Calculated properties

Ca3Mn4Si4 (calcium manganese silicide) in I4/mmm, tetragonal, double counting: fixed, kelvin: 600 by PBEsol+DMFT at 600 K with a fixed double counting → relative DMFT spectral weight of the magnetic ions at the poorer gap edge (taken as 0 for no gap or a gap set by a wide band) 0.0 %